## GdMg₂Cu (Cmcm)
DFT (r2SCAN) results
calculated energy gap: 0.00 eV

## SrV₄O₁₀ (P1̄)
DFT (r2SCAN) results
formation enthalpy: -2.76 eV atom⁻¹

## Mo₄N₃ (Imm2)
r2SCAN with the coupling to phonons results
r2SCAN electronic specific heat coefficient γ, including any spin-orbit correction: 11.77 mJ/(mol K²)

## Hf2NbTe2 (I4/mmm)
r2SCAN+rVV10 results
calculated energy gap: 0.00 eV

## CuHg₂BSe₄ (I4̄2m), (102) surface
r2SCAN+rVV10 results
E_vac − E_VBM: 5.25 eV

## DyFe4Be (P6/mmm), (11-21) surface
DFT (r2SCAN) results
surface energy γ: 2.11 J m⁻²

## V3O4F2 (Pmn21)
r2SCAN+U results
formation enthalpy: -2.71 eV atom⁻¹

## Ba3Sr3Bi2N2 (P63/mmc)
r2SCAN+rVV10 results
volumetric mass density: 6.06 g/cm3
energy above the lowest-energy combination of other phases: 11 meV atom⁻¹
cohesive energy per atom: 3.81 eV atom⁻¹

## Y4GeTe3 (Pm-3m)
DFT (r2SCAN) results
magnetic moment: 0.00 Bohr magnetons per atom

## tetragonal tungsten disilicide (I4/mmm), (110) surface
DFT (r2SCAN) results
workfunction: 4.22 eV
experiment: WSi2 (I4/mmm): work function = 4.62 eV

## CaNb₃O₆ (Immm)
hybrid DFT (HSE06) results
remark: the magnetic order is undecided
magnetic moment: 0.00 Bohr magnetons per atom

## Sb2Te3 (C2/m)
r2SCAN+D4 results
calculated EP at the smallest direct gap: 1.54 eV

## pyrochlore Lu₂V₂O₇
r2SCAN+U results
remark: without LO-TO splitting
ω_max(Γ): 766 cm⁻¹

## CuSbAs2 (Pmn21)
DFT (r2SCAN) results
magnetic moment: 0.00 Bohr magnetons per atom

## Ho2HgPb3 (Amm2)
DFT (r2SCAN) results
middle principal plasma frequency normalised by the highest: 0.76
solar absorption efficiency of a flat surface: 34 %
T_vis (daylight, 10 nm thick film): 23 %
plasmonic figure of merit −ε′/ε″ at 633 nm: 0.39
reflectance at 633 nm: 61 %
polarised reflectance contrast ΔR at 633 nm: 9 points

## BiInO3 (Pna21)
DFT (r2SCAN) results
calculated energy gap: 3.47 eV